compound; symmetry; method; result
Ag₆NiPt₃Y₆; P-6; r2SCAN; "density ρ 8.815 g/cm^3; mean NN distance 2.863 Å; a-axis length 7.366 Å; c-axis lattice parameter 7.314 Å; average distance between Pt and its 9 nearest neighbours 2.908 Å; average distance between Ni and its 9 nearest neighbours 2.859 Å"
Zr12Ir2Te3Se; P-6; r2SCAN; "density ρ 8.379 g/cm^3; mean NN distance 2.822 Å; a-axis length 7.760 Å; c-axis lattice parameter 7.377 Å; average distance between Te and its 9 nearest neighbours 2.997 Å; average distance between Se and its 9 nearest neighbours 2.925 Å"